First-principles data

formula	system	theory	remark	2D density of Ga(film)···Co(electrode) close contacts [per nm²]	shortest contact distance between film Ga and electrode Co atoms [angstrom]	interatomic distance averaged over Ga(film)···Co(electrode) contacts [angstrom]
short-circuited Co(0001)/wurtzite GaN(0001)/Co(0001) capacitor	8 cation planes thick, hcp Co strained to fit the film, abrupt single-domain model, at the interface that the polarization points toward	r2SCAN+rVV10	not checked against measurements; an electrode reconstructed	34.2	2.48	2.74